BiMnO(AsO4) (P-1) by PBEsol+DMFT at 600 K with no U on the anions, paramagnetic, at long wavelengths → static electronic refractive index (DFT+DMFT) 2.169
magnesium gallium telluride (Mg2Ga2Te5) (P-3m1) by HSE06 → magnetization M 0.00 μB per atom
gadolinium gallium borate (GdGa3(BO3)4) (R32) by r²SCAN, with HSE06's ε∞ → low-frequency dielectric constant 16.5
Mg2PbSiAs4 (I-4) by r²SCAN+rVV10 → E_form -0.32 eV atom⁻¹
rock-salt CaO (Fm-3m) by r²SCAN+U → magnetization M 0.00 μB per atom
Fe6CoGe (R-3m) by r²SCAN → crystal density 8.20 g/cc, formation energy with respect to competing phases 20 meV atom⁻¹, cohesive energy E_c 4.66 eV atom⁻¹, density of states at the Fermi energy 0.54 per eV per atom
titanium germanide (Ti2Ge) (I4/mcm) by r²SCAN → magnetization M 0.00 μB per atom
magnesium mercury telluride (Mg2HgTe3) (Cc) by full matrix elements in PBEsol, on HSE06's bands → full-matrix-element electron mobility 450 cm²/Vs
GeTeSe (P2_1/m) by r²SCAN+rVV10 → phonon MFP at 50% of cumulative κ_L at 300 K from the Boltzmann transport equation with r2SCAN 13.9 nm, τ_4ph⁻¹/τ_tot⁻¹ for heat-carrying modes (r2SCAN-BTE, T = 300 K) 10.0 %
Ta4Nb4W (I4/mmm) by r²SCAN → compression modulus 201 GPa
strontium gallium oxide (Sr3Ga2O6) (R-3), (3-1-21) facet by r²SCAN (remark: may be polar) → surface energy per unit area 1.03 J m-2
Sr3Rh2 intermetallic (R-3) by r²SCAN → modulus of rigidity 15 GPa, elastic modulus 38 GPa
Au8GeS6 (100) (Pna2_1) by r²SCAN → surface energy per unit area 0.24 J m-2
Sc2SiS (I4_1/amd) by r²SCAN+rVV10 → E_form -1.46 eV atom⁻¹
Cd2Zn2TeSe3 (C2), temperature: 300, mass of: Cd, mass: 200.6 by Boltzmann equation in r²SCAN+rVV10, with Cd's mass set to 200.6 → relative coherence contribution to the lattice thermal conductivity at 300 K (BTE, r2SCAN, one element's mass changed) 2.04 %, four-phonon scattering fraction for heat-carrying modes at 300 K from the Boltzmann transport equation with r2SCAN and an altered atomic mass for one element 16.5 %, mean free path Λ_50 at which the normalized cumulative κ_lat reaches 0.5 (r²SCAN BTE, one element's mass modified, T = 300 K) 161.6 nm, lattice thermal conductivity along the a axis at 300 K from the Boltzmann transport equation in r2SCAN with the atomic mass of one element changed 3.72 W/m·K, b-axis lattice thermal conductivity at 300 K (BTE, r2SCAN) with the atomic mass of one element changed 3.57 W/m·K, c-axis lattice thermal conductivity at 300 K from the Boltzmann transport equation in r2SCAN with the atomic mass of one element altered 3.65 W/m·K
Co5GaB2 (Immm) by r²SCAN → magnetization M 0.75 μB per atom
gallium aluminum nitride (GaAl2N3) (Cmc2_1) by Meep, on r²SCAN with the gap of HSE06 → wire-grid polarizer extinction ratio at 193 nm 7.6 dB, wire-grid polarizer transmittance at 193 nm 52 %
Li2Ti3O7 (P21/m) by Boltzmann equation in r²SCAN → off-diagonal share of the lattice thermal conductivity at 300 K from r2SCAN Boltzmann transport 16.87 %, κ_ph anisotropy ratio (max/min, 300 K, r2SCAN-BTE) 3.17, lattice thermal conductivity along the least conductive direction at 300 K (r2SCAN) 2.16 W/m·K, mean phonon Γ/ω at 300 K (r2SCAN BTE) 3.31 %, κ_l,avg (300 K, phonon BTE, r2SCAN) 4.72 W/m·K
Pr3As2S (Immm) by r²SCAN → lowest principal value of ρ_e-ph at 300 K from r2SCAN with any correction for spin-orbit interaction 20.59 uOhm cm
Cu2BeGeS4 (I-4) by r²SCAN → crystal density 4.08 g/cc, formation energy with respect to competing phases -1 meV atom⁻¹, cohesive energy E_c 4.03 eV atom⁻¹
Ag2BeSiTe4 (I-4) by phonons at Γ and the response to a field (r²SCAN+rVV10) → relative permittivity ε_r (static, AMSET input) 10.6, effective phonon energy for polar optical scattering 25 meV
Ga3SiCN3 (Pm) by r²SCAN → r2SCAN Boltzmann-transport lattice thermal conductivity κ_l along the best-conducting direction at 300 K 152.93 W/m·K
Ba3ZnTiWO9 (P3m1) by r²SCANh → electronic dielectric constant 4.50, min ω_opt(Γ) 97 cm⁻¹, ω_max(Γ) with LO–TO splitting 820 cm⁻¹
rock-salt lanthanum monophosphide (Fm-3m) by G₀W₀@HSE06 with spin-orbit coupling → E_inv (G0W0, negative for inverted bands) 0.46 eV, G0W0 class margin 0.46 eV